Simulation summary

Within DFT-HSE06, the complex formed by substitutional niobium on the zirconium site and substitutional lanthanum on the zirconium site in baddeleyite (ZrO2) (charge -1, spin 1/2, about C1 symmetry, nucleus: Nb with 7 O at 1.98 to 2.29 Å, part of the defect and with the most spin) (remark: transition-metal guests' couplings missed their lab check; much of the isotropic part may be the PAW potential's error; the PAW potential put a test molecule's isotropic part far off; the orbital term is left out, and may be large) is found to have a smallest-magnitude ⁹³Nb A-tensor eigenvalue of -89.5 MHz, an intermediate-magnitude principal value of the ⁹³Nb hyperfine tensor of -221 MHz, a ⁹³Nb HFC principal value (largest in magnitude) of -448 MHz and an A_iso,core(⁹³Nb) of -47.8 MHz.

The complex formed by substitutional niobium on the hafnium site and substitutional calcium on the hafnium site in m-HfO2 (charge 0, spin 1/2, about C1 symmetry, nucleus: Nb with 7 O at 1.86 to 2.32 Å, part of the defect, 3.73 Å from the atom with the most spin) was studied in DFT-HSE06 (remark: transition-metal guests' couplings missed their lab check; this charge is never the stable one), where its smallest-magnitude ⁹³Nb A-tensor eigenvalue equals -0.45 MHz, its intermediate-magnitude principal value of the ⁹³Nb hyperfine tensor equals -0.70 MHz, its ⁹³Nb HFC principal value (largest in magnitude) equals -1.27 MHz and its A_iso,core(⁹³Nb) equals 0.04 MHz.